Calculated properties

r²SCAN gives Co_In in ordered In0.5Al0.5P (No. 115) a distance from the Co atom to its nearest neighbour, P (charge +1) of 2.26 Å, a displacement of the Co atom from the lattice site (charge +1) of 0.01 Å, a distance from the Co atom to its nearest neighbour, P (charge 0) of 2.29 Å, a displacement of the Co atom from the lattice site (charge 0) of 0.01 Å, a distance from the Co atom to its nearest neighbour, P (charge -1) of 2.34 Å and a displacement of the Co atom from the lattice site (charge -1) of 0.01 Å.